Computed values

At the MS2 level, La$_2$FeScSe$_6$ (space group Fm-3m, cubic) (1 GPa) shows a D(E) averaged from about 0.2 eV below to about 0.2 eV above E$_F$ of 0.683 states/eV per atom, a spin polarization near E$_F$ of -72.06 % and a max. atomic spin moment m$_s$ of 0.665 Bohr magnetons.
According to WC, Ni$_3$Ga (space group Fm-3m, cubic) has a D(E) averaged from about 0.2 eV below to about 0.2 eV above E$_F$ of 0.777 states/eV per atom and an average v$_F$ of 3.043 10⁵ m/s.